{"formula": "Si adatom on Ir(111)", "xc": "rev-vdW-DF2", "adsorbate net charge from Bader charge analysis [e]": 0.98, "ΔWF on adsorption, 1.03 nm² per adsorbate [eV]": -0.22, "ω_max of the adsorbate (harmonic) [cm-1]": 340}
{"formula": "diffusion of the Al self-interstitial along the metastable form of the coincidence interface of Al-terminated θ-CuAl2(001) with Ta-terminated WC-type TaN(0001)", "case": "matched at 3:15 surface cells, rotated by 15°, TaN strained by 0.1% and -3.7%", "xc": "PBEsol", "remark": "the same calculation in r2SCAN missed its lab check; an idealized interface; the defect's lowest form includes an antisite, and might come apart; the clean interface may be only metastable", "migration activation energy Ea,m parallel to [010] [eV]": 1.20, "migration activation energy Ea,m parallel to [-100] [eV]": 1.20, "excess migration barrier over bulk for the easiest direction [eV]": 0.32, "migration barrier in the easiest direction minus the bulk's, plus the segregation energy [eV]": -1.45}
{"formula": "AlMo3", "sg": "Pm-3n, cubic", "case": "freestanding nanowire (growth direction [100], diameter 0.48 nm), 6 atoms per repeat, as Al2Mo4", "xc": "PBEsol + non-self-consistent spin-orbit coupling on rescaled r²SCAN geometries", "N(EF) [states/(eV atom)]": 0.677}
{"formula": "α-quartz SiO2", "sg": "P3221", "case": "Ir on Si's site, charge +1", "xc": "r²SCAN", "remark": "such values missed their lab check; the frozen core may make Si's shifts 10 to 20% too large", "initial-state contribution to the Si 2p XPS binding-energy shift from the pristine crystal, averaged over 2 atoms 3.1 Å from the defect centre [eV]": 1.10, "initial-state Si 2p BE shift vs. pristine bulk (one atom at 3.2 Å from the defect center, lower-valued of 2 distinct environments there) [eV]": 0.81, "initial-state Si 2p core-level binding energy shift relative to the pristine crystal for an atom 3.2 Å from the defect center (higher value of 2 inequivalent site types at that distance) [eV]": 1.25}
{"formula": "short-circuited TiN(111)/Hf0.5Zr0.5O2(001)/TiN(111) capacitor with a polar Pca2_1 film and Ti-terminated electrodes", "case": "8 cation planes thick, ordered alloy, at -1% biaxial strain, rock-salt TiN strained to fit the film, abrupt single-domain model, polarization counted from cubic fluorite, planes counted from the interface that the polarization points away from", "xc": "r²SCAN+rVV10", "remark": "not checked against measurements", "DOS at the Fermi level in cation layer 1 [per eV per cation]": 0.21, "DOS at the Fermi level in cation layer 2 [per eV per cation]": 0.010, "DOS at the Fermi level in cation layer 3 [per eV per cation]": 0.0012, "DOS at the Fermi level in cation layer 4 [per eV per cation]": 0.00011, "DOS at the Fermi level in cation layer 5 [per eV per cation]": 0.00015, "DOS at the Fermi level in cation layer 6 [per eV per cation]": 0.0018}
{"formula": "amorphous InGaZnO4 generated with a cooling rate of 270 K/ps", "case": "Zn atom (bonded to 4 O; 3.59 Å from the defect) at an O vacancy holding two H (charge +2; as one H on metal and a hydroxyl; the missing O was bonded to 2 In and 1 Ga; nearest metals Ga at 1.8 Å, In at 2.4 Å, Zn at 2.9 Å, In at 3.0 Å and In at 3.7 Å)", "xc": "r²SCAN", "remark": "not checked against measurements; a learned potential made the glass; without the cell's charged background, about 0.2 eV higher per unit of positive charge; with the core hole its sign may differ", "Zn 1s binding energy shift without final-state effects, relative to the Zn average in the defect-free film [eV]": -0.32, "initial-state Zn 1s core-level binding energy shift relative to the same atom in the defect-free structure [eV]": -0.13}
{"formula": "monoclinic hafnia", "case": "H_{i}-F_{i} complex, charge 0, atom: O with 1 H at 0.97 Å, 3 Hf at 2.19 to 2.35 Å, 1 F at 2.24 Å and 2 O at 2.50 to 2.68 Å, 1.0 Å from the defect", "xc": "HSE06 ΔSCF on r²SCAN geometries", "remark": "such values missed their lab check", "O 1s core-level shift relative to the same site in the perfect crystal [eV]": 1.94, "O 1s core-level shift with respect to the site-averaged pristine bulk value [eV]": 1.68}
{"formula": "O vacancy occupied by two H in amorphous Ga2O3", "case": "mean over sites", "xc": "r²SCAN", "remark": "a learned potential made the glass; not checked against measurements", "reaction energy (eV/H) for vacancy filling from gaseous H2, empty q = 0, filled q = 0, Fermi level pinned at the CBM, negative = favorable [eV]": 0.22, "reaction energy (eV/H) for vacancy filling from gaseous H2, empty q = +2, filled q = 0, Fermi level pinned at the CBM, negative = favorable [eV]": -0.50}
{"formula": "diamond cubic Si", "sg": "Fd-3m", "case": "In on Si's site next to interstitial Fe, charge +1, spin 2, about Cs symmetry, nucleus: Fe with 9 Si at 2.41 to 2.85 Å and 1 In at 2.77 Å, part of the defect and with the most spin", "xc": "HSE06", "remark": "transition-metal guests' couplings missed their lab check; the orbital term is left out, and may be large", "principal component of the ⁵⁷Fe hyperfine tensor (smallest in absolute value) [MHz]": -5.90, "⁵⁷Fe hyperfine principal value of intermediate magnitude [MHz]": -13.4, "largest-magnitude principal component of A(⁵⁷Fe) [MHz]": -16.8, "⁵⁷Fe Fermi contact hyperfine term due to core spin polarization [MHz]": -25.5}
{"formula": "amorphous Si3N4 (4.3 NH2 and 4.3 NH per nm²) with MoO2Br2 chemisorbed at a surface N-H site as N-MoO2Br* after loss of HBr", "case": "H2 adsorbed, 1.16 nm² cell", "xc": "transition-state theory on HSE06-D3(BJ)//r²SCAN+rVV10", "remark": "not checked against measurements; one patch of a glass that a learned potential made; the precursor's own reaction is doubtful; the slab has a lower form", "Arrhenius desorption activation energy of the intact molecule at 250 °C [eV]": 0.04, "log10 of the molecular desorption rate constant in s⁻¹ at 150 °C": 12.3, "log10 of the molecular desorption rate constant in s⁻¹ at 250 °C": 12.4, "log10 of the molecular desorption rate constant in s⁻¹ at 350 °C": 12.5, "log10 of the molecular desorption rate constant in s⁻¹ at 450 °C": 12.5}
{"formula": "reaction Al(N(CH3)2)Cl2* → AlCl2* + N(CH3)2* on Al-terminated θ-CuAl2(001)", "xc": "rev-vdW-DF2", "breaking Al-N bond distance at the TS [angstrom]": 3.14, "absolute value of the transition-state imaginary frequency, frozen slab [cm-1]": 65, "net Bader charge of the adsorbate at the transition state [e]": -1.32, "ΔZPE‡ (forward) [eV]": -0.06}
{"formula": "gaseous AlCl(OSiMe3)", "case": "name: chloro(trimethylsiloxo)aluminium", "xc": "PBE0-D3(BJ)//ωB97X-D3(BJ)", "remark": "not checked against measurements", "IP_vert [eV]": 8.48, "first adiabatic ionization energy (cation relaxes to a rearranged structure) [eV]": 6.74, "EA_vert [eV]": 1.41, "EA_ad [eV]": 1.94, "anion VDE [eV]": 2.52}
{"formula": "gas-phase ion-pair formation e⁻ + 1-C4H8 → CH3CH2CHCH⁺ (rearranged) + H⁻ + e⁻", "case": "parent molecule: 1-butene", "xc": "PBE0-D3(BJ)//ωB97X-D3(BJ)", "remark": "not checked against measurements", "0 K thermochemical limit for the reaction [eV]": 11.16}
{"formula": "Au_5 on graphene", "case": "unreacted with the surface", "xc": "r²SCAN+rVV10", "remark": "this method missed its lab check; a larger cell may hold a lower, longer shape", "energy of the heaped or upright form less the flat-lying form [eV]": -0.01}
{"formula": "CH2OH adsorbed on Mo(110) precovered with 7.1 F per nm²", "case": "1.12 nm² cell", "xc": "RPBE//rev-vdW-DF2", "remark": "the same calculation in rev-vdW-DF2 missed its lab check on clean surfaces; the layer rearranges into a higher form than its reference, and a lower one may exist", "E_f [CH4(g)/H2O(g)/H2(g) reference] [eV]": 1.93, "change in adsorbate binding energy from the clean surface (positive = weakened, negative = strengthened) [eV]": 0.60}
{"formula": "a-MoO3 with 4.1 OH/nm² (Mo native oxide model)", "case": "reaction C3H9OSi* + H2O → C3H10OSi + OH* at a full inhibitor layer of (dimethylamino)trimethylsilane (bound by SiMe3(NMe2) + H* → SiC3H9* + C2H7N; 2.7 per nm²), 1.46 nm² cell, gas at 10 Pa", "xc": "transition-state theory on HSE06-D3(BJ)//r²SCAN+rVV10", "remark": "r2SCAN+rVV10 missed its lab check on layers' densities and losses; one patch of a glass that a learned potential made", "Arrhenius activation energy for product desorption into the gas phase at 250 °C [eV]": 0.73, "common logarithm of k_des in s⁻¹ for the volatile product at 250 °C": 11.7}